compound, system, theory, remark, minimum adsorbate–surface N–Ru distance [Å], N–H bond length in the adsorbate [Å]
adsorbed NH2 on Ru(0001) with preadsorbed NH at 9.8 per nm², slab cell with a surface area of 1.02 nm², rev-vdW-DF2, "the layer rearranges into a higher form than its reference, and a lower one may exist", 2.11, 1.02